| crystal | space group | method | result |
|---|---|---|---|
| AgB2AsO6 | C2/c | r²SCAN+rVV10 | C11 48.1 GPa; C12 24.5 GPa; C13 18.7 GPa; C22 82.6 GPa; C23 47.3 GPa; C33 144 GPa |
| Mg2Pd3Cu3 | Pmmm | r2SCAN meta-GGA | C44 84.6 GPa; C55 83.7 GPa; C66 73.5 GPa |
| TlSbO3 | P-31c | r²SCAN+rVV10 | C11 154 GPa; C12 72.1 GPa; C13 17.9 GPa; C33 26.4 GPa; C44 17.9 GPa; C15 5.1 GPa |
| LaTiRh2Al | I-4m2 | r2SCAN meta-GGA | C11 140 GPa; C12 109 GPa; C13 101 GPa; C33 151 GPa; C44 2.1 GPa; C66 34.0 GPa |